Computed values

crystal; space group; system; functional; remark; result
rocksalt hafnium nitride; Fm-3m; -; revPBE; -; density of electronic states g(E) within roughly 0.4 eV on either side of the Fermi level 0.309 states/eV per atom
LaYScTl9; P3m1; -; WC; -; density of electronic states g(E) within roughly 0.4 eV on either side of the Fermi level 0.536 states/eV per atom
TaCrMoC3; P3m1; nitrogen at the carbon position (NC) (next to 3 Cr and 3 Mo), +1% (0001) epitaxial strain, dopant fraction 1/12; r2SCAN+rVV10; -; "density of electronic states g(E) within roughly 0.4 eV on either side of the Fermi level 0.322 states/eV per atom; spin polarization near EF 10.86 %; total spin moment ms of the cell 9.468 Bohr magnetons; largest on-site spin moment 2.209 Bohr magnetons"
GeCSi6; R3; -; LAK; -; density of electronic states g(E) within roughly 0.4 eV on either side of the Fermi level 0.091 states/eV per atom
GaAlNP; Pmm2; cadmium at the gallium position (CdGa), 1/8 substitution; PBE; -; density of electronic states g(E) within roughly 0.4 eV on either side of the Fermi level 0.121 states/eV per atom
Nb2WMoS8; P3m1; tantalum at the niobium position (TaNb) (site 1 of 2), doped with 25% tantalum; PBE+D3(BJ); doubtful; density of electronic states g(E) within roughly 0.4 eV on either side of the Fermi level 0.343 states/eV per atom
SnHgSeTe; Pm; indium at the mercury position (InHg) (next to 1 Se and 5 Te), doped at 1 in 8, biaxially strained by -1.6% in the (100) plane (tetragonal {100}); LDA; -; density of electronic states g(E) within roughly 0.4 eV on either side of the Fermi level 0.354 states/eV per atom
PtCuAl3; P-3m1; -; optB86b-vdW; -; density of electronic states g(E) within roughly 0.4 eV on either side of the Fermi level 0.193 states/eV per atom